DFT results

crystal, space group, case, theory, remark, result
"amorphous multicomponent oxide with In, Ga and Zn cations in a mole ratio of 1:1:4", -, "Ga atom (bonded to 4 O; 3.96 Å from the defect) at an O vacancy holding one H (charge -1; as H on metal; the missing O was bonded to 1 Ga and 2 Zn; nearest metals Ga at 1.9 Å, Zn at 2.0 Å, Zn at 2.5 Å, Zn at 3.5 Å and Zn at 3.6 Å)", HSE06 on r²SCAN geometries, "such values missed their lab check; a learned potential made the glass; metals trap two of the electrons, and in HSE06 such forms are almost never as stable as charge +1; includes a lasting rearrangement of the glass", NQCC C_Q for Ga-71 15.6 MHz
silicon nitride, -, "knocked-on silicon atom, β-Si3N4 type, single 35.7 eV recoil event from a site 4-fold coordinated by N, 182-atom simulation cell at 0 K, initial velocity tilted ≈3° from [10-10] and 51° from head-on with a bonded atom, Si lying 2.8 Å along the initial line of flight and 1.1 Å off it", r²SCAN molecular dynamics, -, time of maximum potential energy 57.4 fs; distance between the recoiling atom and its original site at the time of maximum PE 3.25 Å; d_min(N–N) reached in the cell 2.18 Å; minimum N–Si distance reached in the cell 1.41 Å; d_min(Si–Si) reached in the cell 1.73 Å
Si40O40N18C10H14 model of amorphous SiOCN with 11 at.% hydrogen, -, "reaction Si-N + H2 → Si-H + H-N of one molecule with one Si-N bond, at one 1.75 Å Si–N bond selected for a low-energy product, attacked Si coordinated by 2 O and 2 N, leaving N by 3 Si at 125° and 126° to that bond", PBE0-D3(BJ) on r²SCAN+rVV10 geometries, the glass is a bond-switching model, calculated E_LUMO − E_HOMO at Γ for the starting cell without the molecule 6.04 eV; calculated zone-center band gap of the supercell with the intact molecule next to the reaction site 6.04 eV; calculated supercell bandgap at the Γ point in the transition state 6.05 eV; calculated product-state energy gap of the cell at the Gamma point 5.95 eV
gas-phase reaction GaBr3(SMe2) → GaBr3 + Me2S, -, -, ωB97M(2)//PBE0-D3(BJ), this method missed its lab check, bond dissociation enthalpy at 298 K 107.5 kJ/mol
tantalum arsenide, #109, "free-standing (100) nanofilm (thickness 0.52 nm), 3-layer slab at 300 K, current in the [010] direction", PBEsol + non-self-consistent spin-orbit coupling on rescaled r²SCAN geometries, not checked against measurements; very sensitive to the Fermi level, ballistic electrical conductance per unit width with a rigid -0.2 eV shift of the Fermi level 2.98 G₀/nm; ballistic electrical conductance per unit width with a rigid -0.1 eV shift of the Fermi level 3.21 G₀/nm; ballistic electrical conductance per unit width with a rigid +0.1 eV shift of the Fermi level 2.04 G₀/nm; ballistic electrical conductance per unit width with a rigid +0.2 eV shift of the Fermi level 2.27 G₀/nm
"InGaZnO4 (amorphous, low density, 5.53 g/cm³)", -, "O atom (bonded to 2 In and 2 Zn; 3.83 Å from the defect) at interstitial H (charge -1; as a hydroxyl; nearest metals Zn at 2.4 Å, In at 2.5 Å, In at 2.5 Å, In at 2.6 Å and Ga at 2.9 Å)", LAK on r²SCAN geometries, "such values missed their lab check; a learned potential made the glass; it may ionize in a larger cell; metals trap two of the electrons, and in HSE06 such forms are almost never as stable as charge +1", ¹⁷O C_Q 2.26 MHz
gaseous Hf(NMe2)(OH), -, name: (dimethylamido)(hydroxo)hafnium, binary-encounter-Bethe (BEB) theory on Hartree-Fock orbitals with an ωB97M-V threshold, not checked against measurements; Hartree-Fock's electronic state may differ from DFT's, total electron-impact ionization cross section at 50 eV 14.2 Å²; total electron-impact ionization cross section at 70 eV 14.7 Å²; total electron-impact ionization cross section at 100 eV 14.2 Å²; total electron-impact ionization cross section at 200 eV 11.2 Å²; total electron-impact ionization cross section at 500 eV 6.57 Å²; total electron-impact ionization cross section at 1000 eV 3.99 Å²
H_O (one H on an O site) in amorphous In-Ga-Zn oxide with In:Ga:Zn = 5:1:3, -, mean of the values at the individual sites, DD-PBE0, "a learned potential made the glass; not checked against measurements; leaves out levels buried in the valence band, so may be too shallow; some of its traps are shallow in r2SCAN, and may ionise in a larger cell", "filled Kohn-Sham defect level relative to the conduction band minimum, charge -1 -1.39 eV"
amorphous Ga-Zn oxide (Ga:Zn = 1:5), -, "Zn atom (bonded to 5 O; 3.87 Å from the defect) at interstitial H (charge -1; as a hydroxyl; nearest metals Zn at 2.4 Å, Zn at 2.4 Å, Zn at 2.6 Å, Zn at 2.6 Å and Zn at 3.3 Å)", DFT (r2SCAN), "such values missed their lab check; a learned potential made the glass; it may ionize in a larger cell; metals trap two of the electrons, and in HSE06 such forms are almost never as stable as charge +1; includes a lasting rearrangement of the glass", ⁶⁷Zn quadrupole coupling constant (C_Q) 28.3 MHz; electric field gradient asymmetry parameter 0.87
isolated Kr⁰–Ta⁰ atom pair, -, "lowest state identified, negative values mean the tantalum end is negative", scalar-relativistic r²SCAN, -, dipole moment function μ(R) at R = 1.4 Å -0.55 D; dipole moment function μ(R) at R = 1.5 Å -0.71 D; dipole moment function μ(R) at R = 1.6 Å -0.98 D; dipole moment function μ(R) at R = 1.8 Å -1.49 D; dipole moment function μ(R) at R = 2 Å -2.08 D; dipole moment function μ(R) at R = 2.2 Å -1.92 D
regular O atom near the interface of HfO2/SiO2 on Si(001), -, "1.3 Å into the amorphous SiO2 from interface 1, the upper (001) face of Si against SiO2, total charge +1, reaction: H in a bond of the channel → H on the interface's O", HSE06 + transition-state theory with a kT/h prefactor, one path at one site in one model; the reactants have a lower arrangement; not checked against measurements, "decadic logarithm of the forward rate constant in 1/s, corrected for zero-point energy, at 125 °C -7.4; decadic logarithm of the forward rate constant in 1/s, corrected for zero-point energy, at 400 °C 1.1"
SiH2(NEt2)2 adsorbed on α-cristobalite SiO2(101) with 2.4 OSiMe3 and 2.4 OH per nm², -, "coverage 0.61 per nm², intact", ωB97M-V//r²SCAN+rVV10, not checked against measurements; one of several forms of this termination, E_ads (negative for stable adsorption) -0.77 eV
OSG (SiCOH) with two methyl groups per three Si atoms (modeled as Si27C18O45H54), -, "reaction Si-O + CH3OH → Si-OCH3 + H-O of one molecule with one Si-O bond, one site chosen for a low-lying TS, d(Si–O) = 1.63 Å, ∠Si–O–Si = 134°, 4 O on the attacked Si, 2 Si on the leaving O", r²SCAN+rVV10, the glass is a bond-switching model, ΔZPE of the pre-reaction complex (vs. free molecule + bare glass) 0.04 eV; ZPE correction to the TS energy (relative to the gas-phase molecule and the empty glass) -0.06 eV; ΔZPE of reaction (vs. free molecule + bare glass) 0.05 eV
Cu(CH3C(O)CHC(CH2)O) adsorbed on Al-terminated θ-CuAl2(001), -, -, rev-vdW-DF2, -, "minimum Cu-Cu bond length between adsorbate and surface 2.39 Å; shortest Cu-Al distance (adsorbate Cu, surface Al) 2.42 Å; shortest C-Al distance (adsorbate C, surface Al) 2.15 Å; shortest O-Al distance (adsorbate O, surface Al) 1.85 Å; longest C-C bond length in the adsorbate 1.49 Å; maximum C–O bond distance in the adsorbate 1.33 Å"
In-doped 3C-SiC (F-43m) with 3.12% of the C sites substituted (1.5×10²¹ cm⁻³), -, "ordered neutral dopants, r2SCAN lattice parameters of the pristine host, site symmetry -43m", DFT (r2SCAN), not checked against measurements, average In nearest-neighbor distance 2.284 Å; distance of In from the ideal lattice position 0.00 Å; net magnetic moment per dopant 1.06 Bohr magnetons; mean undoped-host bond length at the substitution site 1.887 Å
gaseous AlH2(OH)⁺, -, "doublet, cation of: dihydrido(hydroxo)aluminium", ωB97X-D3(BJ), -, highest Hirshfeld spin population ρ_spin of an individual monatomic H ligand on the central Al 0.69; unpaired spin population on the hydroxyl ligand from Hirshfeld analysis 0.06
the Li adatom on Al/Li-terminated L12 Al3Li(110), -, top atoms shifted to the lowest form found in the cut's own cell, PBEsol + transition-state theory with r²SCAN vibrations, the same calculation in r2SCAN missed its lab check on pure metals' adatoms; this form of the face wouldn't be stable in equilibrium, "lg D_defect (D in cm²/s, 300 °C, along [001]) -6.1"
Gd-doped polar orthorhombic Hf0.5Zr0.5O2 (Pca2₁) with Gd on 6.25% of cation sites and charge-compensating vacancies on 1.56% of O sites, -, "(111) growth plane, +2% biaxial strain, disorder represented by a single quasi-random Hf15Zr15Gd2O63 supercell", DFT (LDA), not checked against measurements; 4f levels left out, calculated bandgap (counting any defect levels) 3.4 eV
symmetric [1-10] tilt grain boundary on the (114) plane in beta-tin, -, -, RPBE, not checked against measurements; a lower structure may exist; may depend on the cell's size, separation work 0.42 J m⁻²
gas-phase reaction Zr(N(CH3)2)4 + Si(NH2)4 → Zr(NHSi(NH2)3)(N(CH3)2)3 + HN(CH3)2, -, second reactant: a molecular model of an amino group; surface modeled: silicon nitride, ωB97X-D3(BJ), -, r(Zr–N) of the reacting bond in the first reactant 2.05 Å; Mayer bond order (MBO) of the reactive Zr–N bond in the first reactant 0.90; Hirshfeld charge of Zr in the first reactant 0.67 e; length of the reacting H–N bond in the second reactant 1.01 Å; MBO(H–N) for the reacting bond in the second reactant 0.95
a regular Si-O bond near the interface of amorphous La2O3 on amorphous SiO2, -, "2.7 Å into the amorphous SiO2 from interface 1, total charge 0, reaction: Si-O + H2 → Si-H + H-O", hybrid DFT (HSE06), one path at one site in one model; may include a change elsewhere in the stack; not checked against measurements, initial-state energy relative to the isolated neutral site and gas-phase H2 0.56 eV; apparent activation energy relative to the separated neutral site and gas-phase H2 2.40 eV; ΔEFS vs. neutral site + H2(g) 0.54 eV
the product complex of the gas-phase silylation Al(CH3)2Cl + Si2H6 → Al(SiH3)(CH3)2 + SiH3Cl, -, singlet, PBE0-D3(BJ)//ωB97X-D3(BJ), not checked against measurements, ΔH_298 with respect to the isolated reactants 50.7 kJ/mol
I⁻ formation from gas-phase SiBr2I⁻ by neutral loss of SiBr2, -, -, ωB97M-V//ωB97X-D3(BJ), not checked against measurements, energy of dissociation at 0 K 1.58 eV
gaseous 1-ethylcyclopentadiene (EtCpH), -, "C atom (bonded to 3 C), molecule in vacuo", RPBE ΔSCF on r²SCAN+rVV10 geometries, -, carbon 1s ionisation energy referred to the vacuum level and calibrated against one measured line 289.85 eV; C 1s core-level shift with respect to C bound to 4 H atoms in gaseous CH4 -0.99 eV
isolated Ne⁰–Te⁰ atom pair, -, "lowest electronic state found, unrestricted calculation", scalar-relativistic r²SCAN, -, difference between the numbers of majority- and minority-spin electrons at 0.5 Å 0.00; difference between the numbers of majority- and minority-spin electrons at 0.6 Å 0.00; difference between the numbers of majority- and minority-spin electrons at 0.7 Å 0.00; difference between the numbers of majority- and minority-spin electrons at 0.8 Å 0.00; difference between the numbers of majority- and minority-spin electrons at 0.9 Å 0.00; difference between the numbers of majority- and minority-spin electrons at 1 Å 0.00
oxygen-vacancy–nitrogen complex near the amorphous SiO2/amorphous InGaZnO4 interface (model no. 2), -, 1.3 Å from interface 2 on the amorphous InGaZnO4 side, hybrid DFT (HSE06), one site in one model, "net spin magnetic moment in charge state -1 0.00 Bohr magnetons; closest-neighbor bond length of the N atom, to Ga, charge state -1 1.954 Å; intrinsic atomic orbital (IAO) partial charge of N in charge state -1 -1.05 e"
wurtzite AlN containing 50 at.% scandium relative to total cations, -, "(0001) growth plane, -1% biaxial strain, disorder represented by a single quasi-random Al24Sc24N48 supercell", DFT (r2SCAN), not checked against measurements, "open-circuit LA velocity along c, vL^D 7.97 km/s"
isolated He⁰–Al⁰ atom pair, -, "lowest state found, E(AB) − E(A) − E(B)", scalar-relativistic ωB97M-V, not checked against measurements, energy relative to the separated atoms at R = 1.2 Å 4.569 eV; energy relative to the separated atoms at R = 1.3 Å 3.197 eV; energy relative to the separated atoms at R = 1.4 Å 2.307 eV; energy relative to the separated atoms at R = 1.5 Å 1.708 eV; energy relative to the separated atoms at R = 1.6 Å 1.288 eV; energy relative to the separated atoms at R = 1.8 Å 0.750 eV
"Ge_Al in γ-TiAl(110) (Al termination, depth 2.7 Å)", -, planes indexed using the cell with four atoms, rev-vdW-DF2, this method missed its lab check on pure metals, "substitutional formation energy E_form (Ge supplied by solid germanium, Al removed to solid aluminum) -0.22 eV; segregation energy E_seg with respect to the same type of site at a depth of 5.5 Å (negative if this site is favoured) 0.06 eV"
"Zn0.67Mg0.33O:S (wurtzite, 4.17% of anion sites substituted)", -, "zero stress, one Zn32Mg16O46S2 special quasirandom structure (SQS)", r²SCAN+rVV10, not checked against measurements, "static relative permittivity εr normal to c at constant strain 7.41; static dielectric constant parallel to c at constant strain, ε∥^S 8.47"
"one Nb atom on unsupported monolayer 1H-MoS2 with a 21.8° tilt boundary of pentagon-heptagon pairs, Mo-Mo bonded", -, -, RPBE on r²SCAN+rVV10 geometries, not checked against measurements; leaving the opening costs more, through-sheet diffusion barrier from where the atom lands 1.23 eV
gaseous AsHEt⁺, -, "singlet, cation of: ethylhydridoarsenic", ωB97X-D3(BJ), -, ZPE correction 1.984 eV